Simulation summary

Formula	Space group	Case	Theory	Remark	Result
strontium bismuth oxide Sr10Bi4O3	I4/mmm, #139	neutral Bi on the Sr site (Bi_Sr) (site 2 of 4), calculated in a cell of 34 atoms	r2SCAN+D3(BJ)+SOC	doubtful	DOS near EF (about ±0.4 eV) 0.247 states/eV per atom
indium sulfide In2S5	Cc, #9	neutral S vacancy (V_S) (site 3 of 5), calculated in a cell of 28 atoms	r2SCAN	-	average nearest-neighbor outward relaxation at the defect site -1.400 Å; maximum atomic displacement in the host lattice 1.420 Å
Ba-Cu-Sn compound BaCuSn	P6_3/mmc, #194	Au dopant on a Cu site (Au_Cu), 1 of 8 replaced	HSE06	-	DOS near EF (about ±0.4 eV) 0.569 states/eV per atom
TeSe2	-	Po dopant on a Te site (Po_Te) in a sheet, 1 of 12 replaced	HSEsol	doubtful: the cells may differ in a second way, such as a distortion that only some of them made, so their differences needn't come from the stated change	calculated largest energy gap near the Fermi level 1.956 eV; calculated E_gap (HOMO-LUMO) 1.956 eV
barium vanadium nickel phosphide BaVNiP2	I-4m2, #119	-	SOGGA	-	magnetic moment per atom 0.2 Bohr magnetons per atom
PbBi2TeSe3	P2/m	-	Hartree-Fock	doubtful: it includes the strain energy of another functional's geometry	mixing enthalpy with respect to R-3m PbBi2Te4 and R-3m PbBi2Se4 -14.37 meV/atom
Mg-Sc-Zr compound MgScZr2	Pmm2, #25	neutral Mg on the Sc site (Mg_Sc), 32-atom supercell, referenced to the pure elements	HSE06	doubtful: it includes the strain energy of another functional's geometry	E_f 0.2 eV
Ge2Si5C	Cm	(010) surface, 5.5 Å film	HSEsol	doubtful: the cells may differ in a second way, such as a distortion that only some of them made, so their differences needn't come from the stated change	electron affinity 4.7 eV
RhAl2	P-62m	Pd substituting for Rh (site 1 of 2), 5.56% Pd	HSE06	-	DOS near EF (about ±0.4 eV) 0.231 states/eV per atom
MgHg3Se2Te2	Pmm2, #25	Sb dopant on a Se site (Sb_Se) (next to 4 Hg), 1 of 8 replaced	LDA	doubtful: it includes the strain energy of another functional's geometry	substitution energy E_sub 1.0 eV
copper aluminum selenide CuAl2Se4	I-42m, #121	-	r2SCAN	-	formation energy from the elements -0.8 eV/atom
Cd3SSeTe	P6_3mc, #186	-	Stillinger-Weber (force field)	-	B0 50 GPa